At the MACE-MPA-0 (machine-learned potential) level, O2 Pb1 V1 (R-3m) (remark: without LO-TO splitting) shows a highest zone-center phonon frequency of 404 cm-1.
At the PET-OMAD-S (machine-learned potential) level, Sn2Ge5Te7 (R-3m) (remark: without LO-TO splitting) shows a highest zone-center phonon frequency of 159 cm-1.
At the MACE-MPA-0 (machine-learned potential) level, ScIn3AlN5 (Imm2) (remark: without LO-TO splitting) shows a highest zone-center phonon frequency of 634 cm-1.
According to PBEsol, Al10 Nb1 W1 (P312) (remark: without LO-TO splitting) has a highest zone-center phonon frequency of 392 cm-1.
According to PBEsol, Ca1 O6 Pb1 Se1 (P312) (remark: without LO-TO splitting) has a highest zone-center phonon frequency of 651 cm-1.
At the r2SCAN level, RbUO3Cl (P21/m) (+3% uniaxial strain along [100]) (remark: without LO-TO splitting) shows a highest zone-center phonon frequency of 835 cm-1.
At the PBEsol level, Bi1 Sc2 Se1 (Pmmn) (remark: without LO-TO splitting) shows a highest zone-center phonon frequency of 243 cm-1.
According to PET-OMat-S (machine-learned potential), Ni3 Ti5 (Im-3m) (remark: without LO-TO splitting) has a highest zone-center phonon frequency of 254 cm-1.
At the PET-OMat-S (machine-learned potential) level, Ag3 In2 (P-3m1) (remark: without LO-TO splitting) shows a highest zone-center phonon frequency of 167 cm-1.
According to MACE-MPA-0+D3(BJ) (machine-learned potential), Zn2Hg2STe3 (P3m1) (remark: without LO-TO splitting) has a highest zone-center phonon frequency of 259 cm-1.
At the PBEsol level, AuGaS2 (I-42d) (remark: without LO-TO splitting) shows a highest zone-center phonon frequency of 346 cm-1.
At the PET-OMat-S (machine-learned potential) level, Hf3 Rh1 (Pm-3n) (remark: without LO-TO splitting) shows a highest zone-center phonon frequency of 207 cm-1.
According to PET-OMat-S (machine-learned potential), zinc zirconate (ZnZrO3) (R3c) (remark: without LO-TO splitting) has a highest zone-center phonon frequency of 712 cm-1.
At the PBEsol level, LaZrN2 (R-3m) (remark: without LO-TO splitting) shows a highest zone-center phonon frequency of 536 cm-1.
According to PET-MAD-S 1.6 (machine-learned potential), Cd2Sn2AsSb3 (C2) (remark: without LO-TO splitting) has a highest zone-center phonon frequency of 206 cm-1.
According to SevenNet-0 (machine-learned potential), C1 W2 Zn1 (R-3m) (remark: doubtful: it relaxed to a cell whose proportions differ from the given one's by over 8%; without LO-TO splitting) has a highest zone-center phonon frequency of 680 cm-1.